Simulation summary

| formula | system | functional | remark | result |
|---|---|---|---|---|
| a-HfO2 with a surface OH coverage of 6.7 per nm² | reaction Hf(NMe2)4 → HfC8H24N4(H)* (in which the surface's O-H bond parts, with what it took from the surface in brackets; Hf(NMe2)4 = tetrakis(dimethylamido)hafnium) at a full inhibitor layer of phenylphosphonic acid (bound by PhPO3H2 + OH* → PC6H5O3* + H* + H2O; 3.3 per nm²), less one molecule per cell,, 1.19 nm² cell | ωB97M-V//r2SCAN+rVV10 | not checked against measurements; one patch of a glass that a learned potential made; the top may be a constrained point on the way into the layer | transition-state energy (relative to the separated reactants) -0.97 eV |
| clean (110) surface of tungsten | reaction [C6H6N]* + WF6 → F* + [C6H6N]WF5* at a full inhibitor layer of aniline (bound by aniline → C6H6N* + ½ H2; 2.7 per nm²), 1.48 nm² cell | optB88-vdW//r2SCAN+rVV10 | not checked against measurements; from a constrained structure, not a true saddle | transition-state energy (relative to the separated reactants) 0.01 eV |
| clean (0001) surface of ruthenium | reaction [C9H15N2]* + HfCl4 → Cl* + [C9H15N2]HfCl3* at a full inhibitor layer of 1,3-diisopropylimidazol-2-ylidene (bound by IiPr → C9H15N2* + ½ H2; 1.9 per nm²), 1.57 nm² cell | optB88-vdW//r2SCAN+rVV10 | not checked against measurements | transition-state energy (relative to the separated reactants) 1.63 eV; activation barrier (from the adsorbed state) 2.24 eV; reaction energy (from the separated reactants to the adsorbed products) 0.13 eV |